PBEsol on r²SCAN geometries gives nickel impurity atoms dissolved in RhSi (No. 62) (rich limits set by the pure elements or spontaneous vacancies, ignoring other compounds) (remark: the same calculation in r2SCAN missed its lab check) an equilibrium activation energy for diffusion by the Rh vacancy mechanism, relative to its most stable site (Rh-rich limit) of 5.47 eV, a Q (V_Si mechanism, equilibrium, Rh-rich, from the most stable site) of 2.19 eV, a Q (V_Rh mechanism, equilibrium, Si-rich, from the most stable site) of 3.70 eV and an equilibrium activation energy for diffusion by the Si vacancy mechanism, relative to its most stable site (Si-rich limit) of 7.50 eV.